compound, space group, method, remark, result
Li2Fe(SO4)2, "P21/c, no. 14", r2SCAN+U, -, ⟨μ_spin(Fe)⟩ including induced moments 4 Bohr magnetons
CoSO4, Pnma, r2SCAN+U, -, ⟨μ_spin(Co)⟩ including induced moments 3 Bohr magnetons
Ca2Mn(BO3)2, "P-1, no. 2", r2SCAN+U, -, ⟨μ_spin(Mn)⟩ including induced moments 5 Bohr magnetons
MgCoIn2, Imm2, DFT-r2SCAN, -, ⟨μ_spin(Co)⟩ including induced moments 0.97 Bohr magnetons
LiTl2MnCl5, Cmc21, r2SCAN+U+rVV10, -, ⟨μ_spin(Mn)⟩ including induced moments 5 Bohr magnetons
CuPtO2, "Pmmm, no. 47", DFT-r2SCAN, -, ⟨μ_spin(Cu)⟩ including induced moments 0.61 Bohr magnetons
Na2CoF4, "Pbam, no. 55", r2SCAN+U, -, ⟨μ_spin(Co)⟩ including induced moments 3 Bohr magnetons
VPd3Cu2, "P4/mmm, no. 123", DFT-r2SCAN, -, ⟨μ_spin(V)⟩ including induced moments 2.23 Bohr magnetons
Hf3Zr3CrBi2, "P-62m, no. 189", DFT-r2SCAN, -, ⟨μ_spin(Cr)⟩ including induced moments 2.65 Bohr magnetons
Ba4FeRuO8, "Cmmm, no. 65", r2SCAN+U, -, ⟨μ_spin(Fe)⟩ including induced moments 5 Bohr magnetons; ⟨μ_spin(Ru)⟩ including induced moments 3 Bohr magnetons
MgFeCrO4, "P4122, no. 91", DFT-r2SCAN, -, ⟨μ_spin(Fe)⟩ including induced moments 4.89 Bohr magnetons; ⟨μ_spin(Cr)⟩ including induced moments 2.91 Bohr magnetons
Ba2MnNbO6, I4/mmm, r2SCAN+U, "Some of its fitted couplings may be false, so none of these values can be relied on", ⟨μ_spin(Mn)⟩ including induced moments 4 Bohr magnetons
Sr2ScSnO6, Fm-3m, DFT-r2SCAN, -, ⟨μ_spin(O)⟩ including induced moments 0.17 Bohr magnetons
Sc3Ti2Zn3, "Immm, no. 71", DFT-r2SCAN, "With all its spins parallel, the crystal lies 8.0 meV per spin above this order in r2SCAN, which is far less than in the model. So its spins don't follow the model, and none of these values can be relied on", ⟨μ_spin(Ti)⟩ including induced moments 0.64 Bohr magnetons
TlEuI3, Cmcm, r2SCAN+U, -, ⟨μ_spin(Eu)⟩ including induced moments 6.96 Bohr magnetons
Na3FeSe3, P21/c, DFT-r2SCAN, -, ⟨μ_spin(Fe)⟩ including induced moments 4.63 Bohr magnetons
Sr2YMoO6, "P21/c, no. 14", r2SCAN+U, -, ⟨μ_spin(Mo)⟩ including induced moments 1 Bohr magnetons
spinel cadmium ferrite, "Fd-3m, no. 227", r2SCAN+U, -, ⟨μ_spin(Fe)⟩ including induced moments 5 Bohr magnetons
Rb3LiMn2Cl9, "P-3m1, no. 164", DFT-r2SCAN, -, ⟨μ_spin(Mn)⟩ including induced moments 4.49 Bohr magnetons
Ba2La2NiW2O12, "R-3m, no. 166", r2SCAN+U, -, ⟨μ_spin(Ni)⟩ including induced moments 2 Bohr magnetons
A-site-ordered perovskite LaMn3Cr4O12, -, r2SCAN+U, -, ⟨μ_spin(Mn)⟩ including induced moments 4 Bohr magnetons; ⟨μ_spin(Cr)⟩ including induced moments 3 Bohr magnetons
CoCuAs, P4/nmm, DFT-r2SCAN, -, ⟨μ_spin(Co)⟩ including induced moments 0.60 Bohr magnetons
KBeCrS3, "Cmcm, no. 63", DFT-r2SCAN, -, ⟨μ_spin(Cr)⟩ including induced moments 3 Bohr magnetons
CsOsF6, R-3m, DFT-r2SCAN, -, ⟨μ_spin(Os)⟩ including induced moments 3 Bohr magnetons